DFT results

optB88-vdW predicts that Au2InSn in Pmmn (started as Pmmn) has a near-Fermi-level density of states (DOS, window half-width ≈ 0.2 eV) of 0.323 states/eV per atom. PBEsol predicts that Sn4SSe2Te in P4/mmm (on the lattice of Ge4SSe2Te) (remark: doubtful) has a near-Fermi-level density of states (DOS, window half-width ≈ 0.2 eV) of 0.151 states/eV per atom. PBEsol predicts that cubic La$_{2}$TiAlSe$_{6}$ in Fm$\bar{3}$m, No. 225 has a near-Fermi-level density of states (DOS, window half-width ≈ 0.2 eV) of 0.577 states/eV per atom. vdW-DF2 predicts that cubic AgTi$_{7}$ in Fm$\bar{3}$m, No. 225 (remark: doubtful: the average over energy may be far from the value at the Fermi level itself, and can even change the other way) has a near-Fermi-level density of states (DOS, window half-width ≈ 0.2 eV) of 1.906 states/eV per atom. LAK gives tetragonal LaPtPb$_{2}$Si in I4mm, No. 107 a near-Fermi-level density of states (DOS, window half-width ≈ 0.2 eV) of 0.268 states/eV per atom. r²SCAN+SOC predicts that orthorhombic LaZn$_{4}$Ga$_{2}$ in Cmmm, No. 65 (pressurized to 5 GPa) has a near-Fermi-level density of states (DOS, window half-width ≈ 0.2 eV) of 0.284 states/eV per atom. PBEsol gives hexagonal Mo$_{4}$GaSiC$_{2}$ in P$\bar{6}$m2, No. 187 a near-Fermi-level density of states (DOS, window half-width ≈ 0.2 eV) of 0.524 states/eV per atom. TASK predicts that IrCoAl2 in P4/mmm (on the lattice of IrCoGa2) has a near-Fermi-level density of states (DOS, window half-width ≈ 0.2 eV) of 0.237 states/eV per atom, a Fermi velocity averaged over the Fermi surface of 5.908 10⁵ m/s, a spin polarisation near the Fermi level of 48.80 % and a highest spin magnetic moment among all atomic sites of 0.583 μ_B. HISS gives Lu2Pd3ZnSi4 in P-4m2 (remark: doubtful) a near-Fermi-level density of states (DOS, window half-width ≈ 0.2 eV) of 0.256 states/eV per atom. HSE06 gives Nb2InO6 in C2/m a near-Fermi-level density of states (DOS, window half-width ≈ 0.2 eV) of 0.226 states/eV per atom. LDA predicts that trigonal TaW$_{2}$S$_{4}$Se$_{2}$ in P3m1, No. 156 ((0001) biaxial strain, ε$_{∥}$ = +2.25%, ε$_{⊥}$ = 0) has a near-Fermi-level density of states (DOS, window half-width ≈ 0.2 eV) of 0.286 states/eV per atom. LDA predicts that ScZr2Au3Al3 in Amm2 (+2% biaxial strain in the (001) plane) has a near-Fermi-level density of states (DOS, window half-width ≈ 0.2 eV) of 0.437 states/eV per atom, an E$_{strain}$ of 9.363 meV atom⁻¹ and a mean in-plane stress σ$_{∥}$ (positive = tensile) of 4.012 GPa. optB88-vdW predicts that trigonal Sn$_{3}$Se$_{4}$Te$_{2}$ in P3m1, No. 156 has a near-Fermi-level density of states (DOS, window half-width ≈ 0.2 eV) of 0.492 states/eV per atom. rMS-RPBEl gives hexagonal Mn$_{3}$Co in P6$_{3}$/mmc, No. 194 a near-Fermi-level density of states (DOS, window half-width ≈ 0.2 eV) of 1.124 states/eV per atom. rev-vdW-DF2 predicts that orthorhombic YSc$_{2}$Si$_{4}$ in Immm, No. 71 has a near-Fermi-level density of states (DOS, window half-width ≈ 0.2 eV) of 0.328 states/eV per atom. HSE06 gives HfFe4Cu in F-43m a near-Fermi-level density of states (DOS, window half-width ≈ 0.2 eV) of 0.401 states/eV per atom, a spin polarisation near the Fermi level of -2.23 %, a Hill-averaged shear modulus G$_{H}$ of 68.50 GPa, a VRH Young's modulus of 173.7 GPa, an elastic constant C$_{11}$ of 197.6 GPa and an elastic constant C$_{12}$ of 88.54 GPa. HSE03 predicts that TiSTe in P3m1 (+1.2% biaxial strain in the (0001) plane) has a near-Fermi-level density of states (DOS, window half-width ≈ 0.2 eV) of 0.236 states/eV per atom. r²SCAN+SOC gives Cr3Si-type Mo$_{3}$Si a near-Fermi-level density of states (DOS, window half-width ≈ 0.2 eV) of 0.469 states/eV per atom. r²SCAN gives monoclinic MnWCo$_{3}$ in Cc, No. 9 (in the TaWCo$_{3}$ lattice) a near-Fermi-level density of states (DOS, window half-width ≈ 0.2 eV) of 1.019 states/eV per atom, a spin polarisation near the Fermi level of -32.94 % and a highest spin magnetic moment among all atomic sites of 3.636 μ_B. PBEsol predicts that rhombohedral ScZr$_{2}$Rh$_{4}$Zn in R$\bar{3}$m, No. 166 (biaxial ε$_{∥}$ = -3%, (11$\bar{2}$0) plane) has a near-Fermi-level density of states (DOS, window half-width ≈ 0.2 eV) of 0.578 states/eV per atom, an E$_{strain}$ of 24.50 meV atom⁻¹ and a mean in-plane stress σ$_{∥}$ (positive = tensile) of -8.637 GPa. HSE06 predicts that hexagonal ZrV$_{2}$ in P6/mmm, No. 191 has a near-Fermi-level density of states (DOS, window half-width ≈ 0.2 eV) of 1.007 states/eV per atom. r²SCAN predicts that BaSr2FeO5 in Immm (no spin) has a near-Fermi-level density of states (DOS, window half-width ≈ 0.2 eV) of 0.793 states/eV per atom and a ΔE relative to the FM-initialized calculation of 1154 meV per Fe atom. PBEsol predicts that CoSe in I4/m has a near-Fermi-level density of states (DOS, window half-width ≈ 0.2 eV) of 0.768 states/eV per atom. PBEsol+SOC predicts that hexagonal Fe$_{6}$GaGe$_{2}$ in P$\bar{6}$2m, No. 189 has a near-Fermi-level density of states (DOS, window half-width ≈ 0.2 eV) of 0.902 states/eV per atom, a highest spin magnetic moment among all atomic sites of 2.168 μ_B and a maximum absolute site-resolved orbital moment m$_{orb}$ of 0.065 μ_B. r²SCAN predicts that Mg3Y4Sn in R-3m (-1.6% uniaxial strain along [11-20]) has a near-Fermi-level density of states (DOS, window half-width ≈ 0.2 eV) of 0.681 states/eV per atom, an E$_{strain}$ of 1.403 meV atom⁻¹ and a uniaxial stress (tension positive) of -1.122 GPa. MS0 gives tetragonal LaRuGe in P4/nmm, No. 129 a near-Fermi-level density of states (DOS, window half-width ≈ 0.2 eV) of 0.789 states/eV per atom. r²SCAN predicts that B11 TiAu in P4/nmm has a near-Fermi-level density of states (DOS, window half-width ≈ 0.2 eV) of 0.493 states/eV per atom and a Fermi velocity averaged over the Fermi surface of 4.222 10⁵ m/s. HISS predicts that L12 Pt$_{3}$Sn in Pm$\bar{3}$m, No. 221 has a near-Fermi-level density of states (DOS, window half-width ≈ 0.2 eV) of 0.216 states/eV per atom and a Fermi velocity averaged over the Fermi surface of 4.209 10⁵ m/s. PBEsol predicts that tetragonal Mn$_{2}$Fe$_{5}$Co in P4mm, No. 99 has a near-Fermi-level density of states (DOS, window half-width ≈ 0.2 eV) of 0.935 states/eV per atom, a spin polarisation near the Fermi level of 44.20 % and a highest spin magnetic moment among all atomic sites of 2.581 μ_B. PBEsol gives tetragonal Mg$_{3}$Y$_{4}$Ag in P4/mmm, No. 123 a near-Fermi-level density of states (DOS, window half-width ≈ 0.2 eV) of 1.077 states/eV per atom. HSE06 predicts that GeHfS2Te2 in P-3m1 has a near-Fermi-level density of states (DOS, window half-width ≈ 0.2 eV) of 0.202 states/eV per atom. r²SCAN gives A15 Nb$_{3}$In (+1.5% axial strain in the [110] direction) a near-Fermi-level density of states (DOS, window half-width ≈ 0.2 eV) of 1.375 states/eV per atom, an E$_{strain}$ of -1.381 meV atom⁻¹ and a uniaxial stress (tension positive) of -0.667 GPa.